First-principles data

crystal	space group	system	theory	volume [Å³/atom]
tellurium(II) chloride (TeCl2)	P4_2/mnm, tetragonal	-	rev-vdW-DF2	37.9
La2ScAlO6	C2/m, monoclinic	+3% (100) biaxial strain	r²SCAN	12.5
YCuOTe	Pmm2, orthorhombic	-	SevenNet-0 (machine-learned potential)	21.9
CoCu5Sn6	P-3m1, trigonal	-	PBE	18.9